First-principles data

r²SCAN+SOC predicts that Se substituting for S in Y2TeS [P63/mmc] (1 in 8) has a D(E) averaged from about 0.4 eV below to about 0.4 eV above EF of 0.326 states/eV per atom.

r²SCAN+D3(BJ) gives ordered CdSe₀.₈Te₀.₂ [I4̄] a harmonic mean of the directional hole effective masses of 0.230 mₑ.

r²SCAN predicts that the (101) face of La₄RhPd [P4/mcc] (4.7 Å film) has an average nearest-neighbour interatomic distance of 2.789 Å, a slab thickness between the outermost nuclei of 3.420 Å and a minimum interatomic distance of 2.655 Å.

SCAN+rVV10 gives the (11-20) surface of Sn2Ge3SeTe4 [R3m] (8.7 Å film) a valence band maximum below the vacuum level of 4.9 eV.

SevenNet-l3i5 (machine-learned potential) predicts that O replacing Cl (OCl) (next to 1 Au) in Cs₂CuAuCl₆ [I4/mmm] (1 in 18) has a substitution energy E_sub of 1.0 eV.

r²SCAN predicts that the (100) face of Rh₂In₂Sn [P4/mbm] (7.1 Å film) has a surface energy γ of 1.2 J/m^2.

HSE gives the (112̄0) face of B₂PSb [R3m] (8.6 Å film) a valence band maximum below the vacuum level of 5.2 eV.

HSE gives the (100) surface of VAlO3 [P21/m] (14.7 Å film) (remark: not the ground state) an average nearest-neighbour interatomic distance of 1.828 Å, a slab thickness between the outermost nuclei of 13.91 Å and a minimum interatomic distance of 1.724 Å.

optB88-vdW gives Fe₄ZnGa [C2/m] a total magnetic moment per atom of 1.5 μB/atom.

LDA predicts that Pd [Fm-3m] has a theoretical bandgap energy of 0.0 eV. In experiments on it, the band gap is 0 eV (a metal, no gap).

r²SCAN gives Ti replacing Sc (TiSc) in Sc₂Pt₉Ni [P4/mmm] (1 in 4) (remark: doubtful) a spin polarization near the Fermi level of -13.82 %, a M_tot per cell of 3.983 Bohr magnetons and a largest local spin magnetic moment μ_spin of 1.086 Bohr magnetons.

LDA predicts that a neutral native Hg interstitial (Hgᵢ) in MgHg₆Te₇ [Cm] (42-atom cell, from the pure elements) (remark: doubtful: it includes the strain energy of another functional's geometry) has a defect formation enthalpy ΔHf of 1.0 eV.